DFT results

B4CoNp (Pbam) (temperature: 1600) was studied in PET-OMat, by classical dynamics, where its mean linear thermal expansion from 300 K to 1600 K in dynamics under a universal potential equals 10.9 10⁻⁶/K.
B4Nb3 (Immm) (temperature: 1600) was studied in PET-MAD, where its mean linear thermal expansion from 300 K to 1600 K in dynamics under a universal potential equals 8.4 10⁻⁶/K and its largest less least expansion among the cell's axes, from 300 K to 1600 K, in dynamics under a universal potential equals 3.2 10⁻⁶/K.
Within PET-OMat, by classical dynamics, CeLaNp2O6 (Pm) (temperature: 1600) is found to have a mean linear thermal expansion from 300 K to 1600 K in dynamics under a universal potential of 27.7 10⁻⁶/K.
Ta3Ni2SiC (Fd-3m) (temperature: 1600) was studied in PET-MAD, where its mean linear thermal expansion from 300 K to 1600 K in dynamics under a universal potential equals 8.6 10⁻⁶/K and its largest less least expansion among the cell's axes, from 300 K to 1600 K, in dynamics under a universal potential equals 0.0 10⁻⁶/K.